DFT results

Formula & Space group & Theory & Result \\
\hline
In4GaAs5 & R3m & PBEsol & frequency of the lowest Γ-point optical mode (negative values denote imaginary frequencies) 31.09 1/cm \\
AlInCaO$_{4}$ & R3m & MACE-MPA-0 (machine-learned potential) & frequency of the lowest Γ-point optical mode (negative values denote imaginary frequencies) 89.62 1/cm \\
Sn$_{4}$PbSe$_{5}$ & I4/mmm & SevenNet-l3i5 (machine-learned potential) & frequency of the lowest Γ-point optical mode (negative values denote imaginary frequencies) -48.24 1/cm \\
Cd$_{5}$SeTe$_{4}$ & R3m & bond-order (force field) & frequency of the lowest Γ-point optical mode (negative values denote imaginary frequencies) 27.73 1/cm \\
Al2PAs & R3m & PET-OMAD-S (machine-learned potential) & frequency of the lowest Γ-point optical mode (negative values denote imaginary frequencies) 56.74 1/cm \\
NbTaMgO$_{6}$ & P4$_{2}$nm & PBE & frequency of the lowest Γ-point optical mode (negative values denote imaginary frequencies) -55.85 1/cm; average high-frequency dielectric constant 5.511; static refractive index n(0) averaged over directions 2.348; optical birefringence (extraordinary minus ordinary) 0.108 \\
Al$_{4}$Ni$_{3}$Pt & Cmmm & PBEsol & frequency of the lowest Γ-point optical mode (negative values denote imaginary frequencies) 98.64 1/cm \\
Ni$_{2}$GeSi & Pmm2 & PBEsol & frequency of the lowest Γ-point optical mode (negative values denote imaginary frequencies) 147.4 1/cm \\
PdPtSi$_{2}$ & P2$_{1}$/m & PET-OMat-S (machine-learned potential) & frequency of the lowest Γ-point optical mode (negative values denote imaginary frequencies) 45.09 1/cm \\
BiSbSTe$_{2}$ & R3m & PET-MAD-S 1.6+D3(BJ) (machine-learned potential) & frequency of the lowest Γ-point optical mode (negative values denote imaginary frequencies) 44.99 1/cm \\
Cu$_{3}$InO$_{2}$ & R$\bar{3}$m & PBE & frequency of the lowest Γ-point optical mode (negative values denote imaginary frequencies) 53.73 1/cm \\
ZnSiN$_{2}$ & R3m & PBE & frequency of the lowest Γ-point optical mode (negative values denote imaginary frequencies) 165.5 1/cm \\